Simulation summary

compound; case; theory; remark; passivation reaction energy (negative if exothermic) exchanging atoms with H2 molecules (Fermi level at mid-gap of monoclinic HfO2) [eV]
oxygen vacancy with an added hydrogen atom near the interface of monoclinic HfO2(001) deposited on amorphous SiO2; at a depth of 5.9 Å in monoclinic HfO2 from interface 1; r2SCAN meta-GGA; "one site in one model; not checked against measurements"; -1.02